First-principles data

ωB97X-D3(BJ) run on the gas-phase reaction Hf(CH3O)3Cp + Si(OH)(CH3)(OSiH3)2 → Hf(OSi(CH3)(OSiH3)2)(CH3O)2Cp + CH3OH, second reactant: a molecular model of a silanol beside a methyl; surface modeled: a low-k organosilicate finished: reaction entropy at 298 K and 1 bar = -61.7 J/(mol K), zero-point contribution to the reaction enthalpy = 4.3 kJ/mol
ωB97X-D3(BJ) run on bimolecular gas-phase exchange Ga(CH3)3 + AlH(CH3)2 → GaH(CH3)2 + Al(CH3)3 finished: reaction entropy at 298 K and 1 bar = -3.1 J/(mol K), zero-point contribution to the reaction enthalpy = -0.2 kJ/mol